Calculated properties

Q: What does r2SCAN + T-matrix and Boltzmann transport give for a Mg substitutional on Zn in rhombohedral ZnInGaO4 [R3m, No. 160] (ordered model, neutral, 1e20 defects/cm³, 300 K, relaxation-time approximation) (remark: this method missed its lab check; the real, disordered material conducts heat much less well)?
A: The phonon mean free path at 50% cumulative thermal conductivity is 180 nm.